Simulation summary

wurtzite GaN, nearest-neighbor Ca_Ga–V_N pair, minimum-energy configuration at every charge state by HSE (remark: not checked against measurements) => transition level above the valence band top at a hydrostatic volume change of -1.5% (+1/0) 0.797 eV, transition level above the valence band top at a hydrostatic volume change of +1.5% (+1/0) 0.958 eV, transition level above the valence band top at -2% biaxial strain in the (001) plane (+1/0) 0.671 eV, transition level above the valence band top at +2% biaxial strain in the (001) plane (+1/0) 0.944 eV, transition level above the valence band top at -1% strain under uniaxial stress along [100] in the most favourable orientation (+1/0) 0.787 eV, transition level above the valence band top at +1% strain under uniaxial stress along [100] in the most favourable orientation (+1/0) 0.868 eV